First-principles data

We ran r2SCAN+D3(BJ)-ATM on Cu2GeSeS2 [No. 9] and found that its formation energy is -0.40 eV per atom. We ran PET-MAD-S 1.6 (machine-learned potential) on PbCa3H2 [No. 63] and found that its formation energy is -0.71 eV per atom.